When GaGeSe (P-3m1) (gap: HSE06, wavelength: 589, thickness: 500) is calculated with r2SCAN with spin-orbit coupling, by independent particles and with the shift to HSE06's gap, at long wavelengths, the long-wave refractive index by independent particles with spin-orbit coupling is 2.99 and the long-wave birefringence by independent particles with spin-orbit coupling is 0.031.

We ran r2SCAN with spin-orbit coupling, by independent particles and with the shift to HSE06's gap, at long wavelengths on LaBiTc₂O₁₀ (#1) (gap: HSE06, wavelength: 589, thickness: 500) and found that its long-wave refractive index by independent particles with spin-orbit coupling is 2.21 and its long-wave birefringence by independent particles with spin-orbit coupling is 0.047.

We ran r2SCAN with spin-orbit coupling, by independent particles and with the shift to HSE06's gap, at long wavelengths on Ga5As5H5I2BrCl2 (P3m1) (gap: HSE06, wavelength: 589, thickness: 500) and found that its long-wave refractive index by independent particles with spin-orbit coupling is 2.41 and its long-wave birefringence by independent particles with spin-orbit coupling is 0.292.